Simulation summary

According to HSE06 hybrid DFT, a Si dopant on an O site in bixbyite yttrium sesquioxide has a charge-state transition level (4+/3+) referenced to the VBM of 3.31 eV, a charge-state transition level (4+/3+) under the CBM of 2.34 eV, a charge-state transition level (0/2−) referenced to the VBM of 4.86 eV and a charge-state transition level (0/2−) under the CBM of 0.79 eV.
At the HSE06 hybrid DFT level, a native O interstitial in Pb3GeO5 (P21) (remark: further charges may be stable) shows a charge-state transition level (2+/0) referenced to the VBM of 0.76 eV, a charge-state transition level (2+/0) under the CBM of 2.54 eV, a charge-state transition level (0/2−) referenced to the VBM of 1.52 eV and a charge-state transition level (0/2−) under the CBM of 1.79 eV.
At the DD-RSH-CAM level, antisite Bi on the Ca sublattice in Ca2BiO2(AsO4) (Cmc21) shows a charge-state transition level (1+/1−) referenced to the VBM of 4.26 eV and a charge-state transition level (1+/1−) under the CBM of 1.55 eV.
According to HSE06 hybrid DFT, a Mg vacancy in Mg2Ge3O8 (C2/m) has a charge-state transition level (1−/2−) referenced to the VBM of 1.83 eV and a charge-state transition level (1−/2−) under the CBM of 3.48 eV.
At the HSE06 hybrid DFT level, the Al-Ga pair (Al_Ti–Ga_Ti) in rutile (titanium(IV) oxide) (remark: sensitive to the host's soft mode; the host may rearrange around Al_Ti–Ga_Ti(+1)) shows a charge-state transition level (1+/0) referenced to the VBM of 0.42 eV and a charge-state transition level (1+/0) under the CBM of 2.96 eV.
According to r2SCAN+rVV10 with HSE06 band edges, antisite As on the Cu sublattice in CuAsO4 (C2/m) (remark: further charges may be stable) has a charge-state transition level (2+/1+) referenced to the VBM of 1.28 eV, a charge-state transition level (2+/1+) under the CBM of 0.87 eV, a charge-state transition level (1+/0) referenced to the VBM of 1.52 eV and a charge-state transition level (1+/0) under the CBM of 0.63 eV.
At the r2SCAN meta-GGA level, the Al-Ga pair (Al_Si–Ga_Si) in elemental silicon shows a charge-state transition level (0/1−) referenced to the VBM of 0.23 eV and a charge-state transition level (1−/2−) referenced to the VBM of 0.72 eV.
At the r2SCAN with HSE06 band edges level, a Sn dopant on an In site in Ag2InBS4 (I-4) (remark: further charges may be stable) shows a charge-state transition level (1+/1−) referenced to the VBM of 1.47 eV and a charge-state transition level (1+/1−) under the CBM of 0.68 eV.
At the r2SCAN with HSE06 band edges level, antisite O on the Bi sublattice in Y3BiO3 (C2/m) shows a charge-state transition level (1+/0) referenced to the VBM of 0.15 eV, a charge-state transition level (1+/0) under the CBM of 0.56 eV, a charge-state transition level (0/1−) referenced to the VBM of 0.41 eV and a charge-state transition level (0/1−) under the CBM of 0.30 eV.
At the HSE06 hybrid DFT level, Sn on Ga's site next to W on In's site in InGaZnO4 (P2/m) (an ordered alloy) (remark: Sn_Ga–W_In(+3) can rearrange into a lower defect; Sn_Ga–W_In(+2) can rearrange into a lower defect) shows a charge-state transition level (3+/2+) referenced to the VBM of 2.32 eV and a charge-state transition level (3+/2+) under the CBM of 0.66 eV.
At the PBE0 level, the Hf-vacancy pair (Hf_Si–V_Si) in α-quartz silicon(IV) oxide (P3221) (remark: the host may rearrange around Hf_Si–v_Si(-1); Hf_Si–v_Si(-4) can rearrange into a lower defect; Hf_Si–v_Si(-4) has rearranged away from the named sites; Hf_Si–v_Si(-4) may not be converged; Hf_Si–v_Si can rearrange into a lower defect) shows a charge-state transition level (1−/4−) referenced to the VBM of 6.30 eV.
At the HSE06 hybrid DFT level, an In vacancy in ordered In0.25Al0.75N (Cm) shows a charge-state transition level (3+/2+) referenced to the VBM of 0.44 eV, a charge-state transition level (3+/2+) under the CBM of 3.06 eV, a charge-state transition level (0/1−) referenced to the VBM of 1.63 eV, a charge-state transition level (0/1−) under the CBM of 1.87 eV, a charge-state transition level (1−/2−) referenced to the VBM of 2.09 eV and a charge-state transition level (1−/2−) under the CBM of 1.41 eV.
According to HSE06 hybrid DFT, Ti on Ta's site in Ba3CdTa2O9 (P-3m1) has a charge-state transition level (1+/1−) referenced to the VBM of 1.26 eV and a charge-state transition level (1+/1−) under the CBM of 3.83 eV.
At the r2SCAN meta-GGA level, the Y-vacancy pair (Y_Hf–V_O) in hafnium(IV) silicate (I41/amd) shows a charge-state transition level (1+/1−) referenced to the VBM of 2.76 eV, a charge-state transition level (1−/2−) referenced to the VBM of 5.99 eV and a charge-state transition level (2−/3−) referenced to the VBM of 6.28 eV.
At the HSE06 hybrid DFT level, a F dopant on an O site in BaZn2Si2O7 (Cmcm) (16h site at (0.13, 0.31, 0.54)) shows a charge-state transition level (1+/1−) referenced to the VBM of 4.53 eV and a charge-state transition level (1+/1−) under the CBM of 0.74 eV.
At the r2SCAN+rVV10 with HSE06 band edges level, a Ta dopant on a Hf site in hafnium iodide (C2/c) shows a charge-state transition level (1+/0) referenced to the VBM of 1.35 eV, a charge-state transition level (1+/0) under the CBM of 1.51 eV, a charge-state transition level (0/1−) referenced to the VBM of 2.38 eV and a charge-state transition level (0/1−) under the CBM of 0.49 eV.
According to r2SCAN with HSE06 band edges, a Ni dopant on a Mg site in magnesium methanide (Fm-3m) (remark: further charges may be stable) has a charge-state transition level (3+/2+) referenced to the VBM of 0.09 eV, a charge-state transition level (3+/2+) under the CBM of 1.31 eV, a charge-state transition level (2+/0) referenced to the VBM of 0.50 eV, a charge-state transition level (2+/0) under the CBM of 0.90 eV, a charge-state transition level (0/1−) referenced to the VBM of 0.69 eV and a charge-state transition level (0/1−) under the CBM of 0.71 eV.
At the r2SCAN meta-GGA level, Ge on Ga's site next to O on N's site in wurtzite GaN (P63mc) shows a charge-state transition level (2+/0) referenced to the VBM of 2.02 eV.
At the r2SCAN with HSE06 band edges level, N on In's site in InGa3N4 (Cm) shows a charge-state transition level (1+/0) referenced to the VBM of 1.74 eV and a charge-state transition level (1+/0) under the CBM of 0.44 eV.
At the HSE06 hybrid DFT level, a W vacancy in tungstenite (tungsten(IV) sulfide) (P63/mmc) (remark: v_W(-3) may not be converged) shows a charge-state transition level (2−/3−) referenced to the VBM of 1.44 eV and a charge-state transition level (2−/3−) under the CBM of 0.07 eV.
According to DD-RSH-CAM, As on In's site in InAl2As3 (Cc) has a charge-state transition level (1−/2−) referenced to the VBM of 2.15 eV and a charge-state transition level (1−/2−) under the CBM of 0.02 eV.
According to r2SCAN with HSE06 band edges, a Cu vacancy in AgCuCdSiS4 (I-4) has a charge-state transition level (0/1−) referenced to the VBM of 0.15 eV and a charge-state transition level (0/1−) under the CBM of 1.97 eV.
At the PBE0 level, the C-O pair (C_Si–O_i) in beta-trisilicon tetranitride (remark: C_Si–O_i(+2) can rearrange into a lower defect; C_Si–O_i(0) can rearrange into a lower defect; C_Si–O_i can rearrange into a lower defect; the host may rearrange around C_Si–O_i(+2)) shows a charge-state transition level (2+/0) referenced to the VBM of 0.46 eV.
According to r2SCAN with HSE06 band edges, a Mg dopant on a La site in La(CN2)Cl (P21/m) (remark: further charges may be stable) has a charge-state transition level (0/1−) referenced to the VBM of 0.98 eV and a charge-state transition level (0/1−) under the CBM of 3.68 eV.
At the r2SCAN with HSE06 band edges level, a Sc vacancy in CuScS2 (P3m1) (remark: further charges may be stable) shows a charge-state transition level (1+/3−) referenced to the VBM of 0.30 eV and a charge-state transition level (1+/3−) under the CBM of 1.59 eV.
According to r2SCAN with HSE06 band edges, a Mg dopant on an Y site in BaY4Si5O17 (P21/m) (4f site at (0.35, 0.66, 0.02)) has a charge-state transition level (0/1−) referenced to the VBM of 1.30 eV and a charge-state transition level (0/1−) under the CBM of 5.34 eV.
At the HSE06 hybrid DFT level, an O vacancy in Na3Cd2AsO6 (C2/m) (Wyck. 4i, x/a = 0.29, y/b = 0, z/c = 0.7) (remark: further charges may be stable) shows a charge-state transition level (2+/1+) referenced to the VBM of 2.01 eV, a charge-state transition level (2+/1+) under the CBM of 0.96 eV, a charge-state transition level (1+/0) referenced to the VBM of 2.05 eV and a charge-state transition level (1+/0) under the CBM of 0.92 eV.
At the r2SCAN+rVV10 with HSE06 band edges level, S vacancy in Cu2MgSiTe3S (Cm) shows a charge-state transition level (0/1−) referenced to the VBM of 1.28 eV, a charge-state transition level (0/1−) under the CBM of 0.44 eV, a charge-state transition level (1−/2−) referenced to the VBM of 1.57 eV and a charge-state transition level (1−/2−) under the CBM of 0.15 eV.
According to HSE06 hybrid DFT, O on N's site in BaSiN2 (Cmce) (site 8f at 0 0.1 0.42) has a charge-state transition level (1+/1−) referenced to the VBM of 3.15 eV and a charge-state transition level (1+/1−) under the CBM of 0.97 eV.
At the r2SCAN with HSE06 band edges level, a N dopant on an O site in LaV2O6(IO3) (Pbcm) (4d site at (0.46, 0.78, 0.25)) (remark: further charges may be stable) shows a charge-state transition level (3+/2+) referenced to the VBM of 1.03 eV, a charge-state transition level (3+/2+) under the CBM of 2.92 eV, a charge-state transition level (2+/1+) referenced to the VBM of 1.29 eV, a charge-state transition level (2+/1+) under the CBM of 2.66 eV, a charge-state transition level (1+/1−) referenced to the VBM of 1.75 eV and a charge-state transition level (1+/1−) under the CBM of 2.20 eV.
At the r2SCAN with HSE06 band edges level, a Mg vacancy in ordered Mg0.75Zn0.25O (P4/mmm) (2h site at (0.5, 0.5, 0.25)) (remark: further charges may be stable) shows a charge-state transition level (1−/2−) referenced to the VBM of 0.79 eV and a charge-state transition level (1−/2−) under the CBM of 3.74 eV.
At the DD-RSH-CAM level, a H interstitial defect in Bi3In5S12 (C2/m) shows a charge-state transition level (1+/1−) referenced to the VBM of 2.13 eV and a charge-state transition level (1+/1−) under the CBM of 0.11 eV.